Computed values

Ca3Pt4Ga4 (I-42m), neutral Ca vacancy (site 2 of 2), 33-atom cell
functional: LAK
density of states within about 0.4 eV of the Fermi energy: 0.365 states/eV per atom

La2Y2Sn2O (I4/mmm), neutral Sn-on-Y antisite, 35-atom cell
functional: DFT-r2SCAN
density of states within about 0.4 eV of the Fermi energy: 0.718 states/eV per atom

Mg$_2$Au (Pnma), neutral Mg self-interstitial (Mg$_{i}$), 24 atoms per supercell
functional: DFT-PBEsol
density of states within about 0.4 eV of the Fermi energy: 0.305 states/eV per atom

Ba$_2$InTe$_4$ (P2$_1$/m)
functional: DFT-PBEsol
density of states within about 0.4 eV of the Fermi energy: 0.083 states/eV per atom
G$_{VRH}$: 13.90 GPa
Hill Young's modulus E$_H$: 35.76 GPa
isotropic Poisson ratio (VRH): 0.286
longitudinal acoustic velocity (polycrystalline average): 2.819 km/s
transverse acoustic velocity v$_T$ in polycrystalline form: 1.543 km/s

ZrTi$_3$N$_2$ (Amm2), neutral N-site vacancy (V$_{N}$) (next to 5 Ti and 1 Zr), 24 atoms per supercell
functional: DFT-r2SCAN
density of states within about 0.4 eV of the Fermi energy: 0.578 states/eV per atom

PdTe$_2$ (Pnma), neutral C at an interstitial site (C$_{i}$), 24 atoms per supercell
functional: optB86b-vdW
density of states within about 0.4 eV of the Fermi energy: 0.445 states/eV per atom

NbMoS$_3$Se (Cm), Bi at the Se position (Bi$_{Se}$) (next to 3 Mo), 1 out of 6
functional: DFT (LDA)
density of states within about 0.4 eV of the Fermi energy: 0.452 states/eV per atom
largest local spin magnetic moment μ$_{spin}$: 0.001 μB

NbCu2 (P6/mmm), Mo substituting for Nb, 1 in 12
functional: r2SCAN+rVV10
density of states within about 0.4 eV of the Fermi energy: 0.355 states/eV per atom

Mg$_4$Sc$_3$Ag (P4/mmm), Hf at the Sc position (Hf$_{Sc}$) (14-fold site), 1 out of 12
functional: DFT-r2SCAN
density of states within about 0.4 eV of the Fermi energy: 0.755 states/eV per atom

Ag$_2$CuAl$_9$ (P$\bar{3}$), neutral Cu antisite on the Ag site (Cu$_{Ag}$), 36 atoms per supercell
functional: HSE12s
density of states within about 0.4 eV of the Fermi energy: 0.302 states/eV per atom

ScNi$_4$Cu (F$\bar{4}$3m), neutral Sc antisite on the Cu site (Sc$_{Cu}$), 24 atoms per supercell
functional: DFT-HSE06
density of states within about 0.4 eV of the Fermi energy: 0.523 states/eV per atom

TaMo$_4$S$_{10}$ (Cm), neutral S-site vacancy (V$_{S}$) (site 7 of 10), 30 atoms per supercell
functional: r2SCAN+SOC
density of states within about 0.4 eV of the Fermi energy: 0.181 states/eV per atom

Ta$_2$NbWCo$_8$ (P3m1)
functional: r2SCAN+rVV10
density of states within about 0.4 eV of the Fermi energy: 1.137 states/eV per atom
electron spin polarization in an energy window around E$_F$: -22.47 %
largest local spin magnetic moment μ$_{spin}$: 1.803 μB

C15 RbBi$_2$, In at the Bi position (In$_{Bi}$), 1 out of 16
functional: DFT-PBEsol
remark: doubtful: the k-mesh, or the interpolation on it, may be too coarse
density of states within about 0.4 eV of the Fermi energy: 0.323 states/eV per atom

A15 Nb$_3$Ge (Pm$\bar{3}$n)
functional: OFR2
density of states within about 0.4 eV of the Fermi energy: 1.092 states/eV per atom

NbCoP (P31m), neutral Co-site vacancy (V$_{Co}$), 27 atoms per supercell
functional: DFT-r2SCAN
density of states within about 0.4 eV of the Fermi energy: 0.734 states/eV per atom